VCr₄CuS₈ (space group F-43m) (start: r²SCAN) was studied in DFT (r²SCAN), where its starting DFT (r2SCAN) gap for G0W0 equals 0.59 eV. BaWS4 (space group I41/a) was studied in DD-r²SCANH with spin-orbit coupling, where its offset of the lowest direct gap above the band gap computed with DD-r²SCANH equals 0.07 eV. SmK₃Sb₂ (space group Ia-3) was studied in r²SCAN+rVV10, where its average volume per atom equals 40.3 Å³/atom. Ga₃O₂N (space group Pnma) was studied in r2SCAN, where its ρ equals 5.41 g/cc and its cohesive energy per atom equals 4.51 eV per atom. AuZn₂SbO₆ (space group P2₁/c) was studied in r²SCAN+rVV10, where its enthalpy of formation equals -1.28 eV per atom. Cs8Pb3Sn2S4 (space group P1) (start: r²SCAN) was studied in GW (G0W0 from r²SCAN), where its calculated bandgap equals 1.85 eV. The (210) facet of ZnPd₂Mn (space group Pmma) was studied in r2SCAN, where its surface formation energy equals 1.33 J/m². HfCa₂H₈ (space group P-3m1) was studied in r2SCAN, where its enthalpy of formation equals -0.41 eV per atom. Experimentally, CrB2 (C32, P6/mmm) has a density of 5 g/cm³. chromium diboride (space group R-3m) was studied in r2SCAN, where its ρ equals 5.25 g/cc, its energy above the convex hull of competing phases equals 13 meV/atom, its cohesive energy per atom equals 5.63 eV per atom and its electronic density of states at the Fermi level N(EF) equals 0.31 per eV per atom. CuNi₂Ba₂N₂ (space group C2/c) was studied in PBEsol, where its ρ equals 6.04 g/cc, its energy above the convex hull of competing phases equals 96 meV/atom and its electronic density of states at the Fermi level N(EF) equals 0.67 per eV per atom. CoLaB₄ (space group Pbam) was studied in r2SCAN, where its ρ equals 6.22 g/cc, its energy above the convex hull of competing phases equals 180 meV/atom, its cohesive energy per atom equals 5.96 eV per atom and its electronic density of states at the Fermi level N(EF) equals 0.18 per eV per atom. Within r²SCAN+rVV10, SnMgSe (space group R-3m) is found to have a net magnetization of 0.00 μ_B/atom.